## short-circuited Ru(0001)/Hf0.5Zr0.5O2(111)/Ru(0001) capacitor with a polar Pca2_1 film, 6 cation planes thick, ordered alloy, hcp Ru strained to fit the film, abrupt single-domain model, polarization counted from cubic fluorite, polarized from bottom to top, with one O vacancy just above cation plane 5 from the bottom (by its place in the cubic fluorite), on a site that is fourfold in the bulk, one per 45 Å², neutral cell
PBEsol with a finer k-mesh on r2SCAN+rVV10 geometries results
remark: not checked against measurements
uncorrected vacancy formation energy referenced to O2 at 0 K: 5.63 eV